sodium tetrabromogallate in Pnma, neutral sodium vacancy defect (Vac_Na), periodic cell with 24 atoms by HSE06 (remark: doubtful: the run may have ended in a false, metastable or unconverged electronic or spin state) -> computed largest gap near E_F 4.561 eV, computed E_gap (HOMO-LUMO) 0.000 eV, largest local magnetic moment (spin contribution) 0.168 μ_B
aluminum oxide chloride in Pca21 by LDA -> effective mass of electrons 0.49 mₑ